DFT results

LiNbFeGe [#216]
functional: r²SCAN
enthalpy of formation: -0.23 eV atom⁻¹

BaSi2TeO8 [C2/m]
functional: r²SCAN
enthalpy of formation: -2.42 eV atom⁻¹